First-principles data

formula & system & theory & remark & result \\
\hline
aminated (001)-oriented monoclinic HfO2 with surface densities of 3.8 nm⁻² for bridging NH2 and 3.8 nm⁻² for bridging OH & surface Hf atom (bonded to 5 O and N, and to N of the adsorbate; 1.1 Å below the adsorbate-free surface's top heavy atom) beside the adsorbed product of the step N-H* + Hf(NMe2)4 → N-Hf(NMe2)3* + HNMe2, adsorbed at an areal density of 0.95/nm² & r²SCAN ΔSCF on r²SCAN+rVV10 geometries & its lab check passed, but had no case like this; the surface is metastable, as it has a lower form; the product may have lower forms; less sure for a transition metal in a compound & ΔBE(Hf 4f7/2) vs. the substrate peak -0.23 eV; initial-state Hf 4f7/2 chemical shift referenced to the substrate signal -0.26 eV; final-state contribution to the Hf 4f7/2 core-level shift relative to the substrate peak 0.03 eV \\
(101) face of alpha-cristobalite SiO2 carrying 4.9 hydroxyls per square nanometre as single silanols & Hf atom (in C12H15HfS; bonded to 10 C and S, and to O of the surface) of the adsorbed product of the step O-Hf(MeCp)2(OMe)* + H2S → O-Hf(MeCp)2(SH)* + MeOH (earlier: Hf(MeCp)2Me(OMe) binds at O-H and loses Me as CH4), adsorbed at an areal density of 0.61/nm² & HSE06 ΔSCF on r²SCAN+rVV10 geometries & not checked against measurements; the product may have lower forms; less sure for a transition metal in a compound & core-level Hf 4f7/2 binding-energy shift (relative to Hf bonded to O and 11 C in gaseous Hf(MeCp)2Me(OMe)) 0.91 eV \\
β-Si3N4(0001) with 6.0 NH2 and 6.0 NH per nm² & Hf atom (in C6H19HfN4; bonded to 3 N, and to 2 N of the surface) of the adsorbed product of the step N-Hf(NEtMe)3* + N2H4 → N-Hf(NEtMe)2(NHNH2)* + HNEtMe (earlier: Hf(NEtMe)4 binds at N-H and loses NEtMe as HNEtMe), coverage 0.67 per nm² & HSE06 ΔSCF on r²SCAN+rVV10 geometries & not checked against measurements; the product may have lower forms; less sure for a transition metal in a compound & hafnium 4f7/2 photoemission binding-energy shift ΔEb, referenced to Hf bound to 4 N in tetrakis(ethylmethylamino)hafnium gas -0.98 eV \\